alpha-Ge, Ga_Ge–V_Ge complex, at the measured lattice, charge 0, spin 1/2, about Cs symmetry, nucleus: Ge with 3 Ge at 2.47 to 2.48 Å, with the most spin by r²SCAN on HSE06 geometries (remark: sensitive to the k-mesh) → Voronoi atomic spin population ρ 0.358 electrons
a-InGaZnO (In:Ga:Zn = 2:1:2), O atom (bonded to 2 In, 1 Ga and 1 Zn; 2.49 Å from the defect) at an O vacancy with one H 3.5 Å away (charge -1; as H on metal; the missing O was bonded to 1 In, 1 Ga and 1 Zn; the metals nearest to the vacant site are Zn at 1.7 Å, In at 1.9 Å, In at 2.4 Å, Zn at 3.3 Å and In at 3.4 Å) by HSE06 on r²SCAN geometries (remark: such values missed their lab check; a learned potential made the glass; it may ionize in a larger cell; metals trap two of the electrons, and in HSE06 such forms are almost never as stable as charge +1) → C_Q (e²qQ/h) of ¹⁷O 4.31 MHz
bare WC(0001), ending in W, ordered monolayer of the carboxylic acid C13H26O2 (R-COOH → RCOO* + ½ H2, R = dodecyl), molecules packed at 3.9 per nm², 2 to a cell by rev-vdW-DF2 (remark: not checked against measurements) → work function of the unfunctionalized surface 5.16 eV
cubic CdTe, P_Te defect, each chemical potential set to the energy per atom of the pure element by HSE06 hybrid DFT (remark: not checked against measurements) → formation energy with the Fermi level at midgap 1.36 eV, most stable charge state with the Fermi level at midgap -1 e, formation energy at the VBM for charge state 0 1.97 eV, formation energy at the VBM for charge state -1 2.15 eV
NF3 on fluorinated cubic bixbyite Y2O3(111) with F_br at 3.1 nm⁻², non-dissociative adsorption, θ = 0.52 nm⁻² by HSE06-D3//r²SCAN+rVV10 (remark: not checked against measurements; at best metastable, as a reacted form is lower in r2SCAN+rVV10) → binding energy to the surface (negative if bound) -0.34 eV
interstitial H in the near-interface region of the Si3N4/GaN(1-100) system, depth 2.2 Å in GaN from interface 2, N-bonded (1) at charge +1, Ga-bonded (3) at charge -1 by HSE06 hybrid DFT (remark: one site in one model; a metastable level; its rebonding leaves an atom further out short of a bond; the defect moves or rebonds away from this site; the H stays a proton, with its electrons on the stack's own atoms; this method missed its lab check; includes rebonding) → defect level above the GaN VBM for a change of charge from -1 to 0 with atoms frozen in the initial-state geometry 1.04 eV, structural relaxation energy after vertical charging, q = -1 to q = 0 1.73 eV, ΔQ (0/-1) 6.6 amu^½ Å
Al(CH3CH(CH2)CH3)3 adsorbed on Al-terminated θ-CuAl2(001) precovered with 7.1 Cl per nm², surface cell area 1.83 nm² by r²SCAN+rVV10//rev-vdW-DF2 (remark: the same calculation in rev-vdW-DF2 missed its lab check on clean surfaces; the surface itself rearranges; it may split as it lands; an adsorbed state may be short-lived; it binds differently on the clean surface) → adsorption energy penalty vs. the clean surface (positive = weaker binding) 0.41 eV
hydroxylated monoclinic HfO2 (-111) facet with 2.3 terminal OH and 2.3 μ-OH groups per nm², surface O atom (bonded to H and 3 Hf; donating an H bond to Cl; 1.1 Å below the adsorbate-free surface's top heavy atom) beside reacted SiMe2Cl2 (split into C2H6ClSi (on Hf and O) and Cl (on Hf)), adsorbed at a surface density of 0.76 × 10¹⁴ per cm² by r²SCAN ΔSCF on r²SCAN+rVV10 geometries (remark: its lab check passed, but had no case like this; other products may be lower) → binding energy Eb of the oxygen 1s level with respect to the vacuum level of the surface without adsorbates (calibrated to one measured line) 536.89 eV, O 1s binding energy shift relative to the substrate peak 1.69 eV, initial-state part of BE(O 1s) − BE(substrate O 1s) 0.85 eV, final-state term of ΔEB(O 1s) relative to the substrate peak 0.84 eV